First-principles data

| formula | space group | functional | remark | E_f [eV per atom] |
|---|---|---|---|---|
| tetragonal PoAlGaTe₄ | I4̄ | SCAN+rVV10 | - | -0.28 |
| orthorhombic Mo₃Ta₂Nb | Amm2 | DFT-HSE06 | - | -0.12 |
| monoclinic Ga₂Cu₂Se₃Te | C2 | DFT-PBEsol | - | -0.39 |
| cubic Rh₃IrTi₄Sb₄ | P4̄3m | DFT (LDA) | doubtful: it includes the strain energy of another functional's geometry | -0.78 |
| rhombohedral PbGe₂Si₇ | R3m | DFT-PBEsol | - | 0.14 |
| KLi4NBr2 | R-3m | r2SCAN+SOC | doubtful: it includes the strain energy of another functional's geometry | -1.15 |
| rhombohedral Hg₃CdS₃Se | R3m | SOGGA | - | -0.27 |
| monoclinic In₂ScSbTe₆ | Pm | rev-vdW-DF2 | doubtful: it includes the strain energy of another functional's geometry | -0.45 |
| Li3Lu2ScPt3Pb3 | Imm2 | DFT (LDA) | doubtful: it includes the strain energy of another functional's geometry | -0.76 |
| trigonal In₃Ti₂Hf | P3̄m1 | PET-OMat-S (machine-learned potential) | - | -0.03 |
| monoclinic In₂Si₂O₇ | C2/m | DFT (LDA) | - | -2.55 |
| rhombohedral RbHg₄P₂Bi | R3̄m | DFT-r2SCAN | - | -0.05 |
| hexagonal PbMn₃ | P6₃/mmc | DFT (LDA) | doubtful: it includes the strain energy of another functional's geometry | 0.46 |
| KAcSnPbSe4 | I-4m2 | DFT-PBEsol | - | -1.10 |
| NaLiGa2S4 | I-4 | DFT-r2SCAN | - | -1.16 |
| tetragonal Sn₂Au₂La | I4/mmm | MS2 | doubtful: it includes the strain energy of another functional's geometry | -0.66 |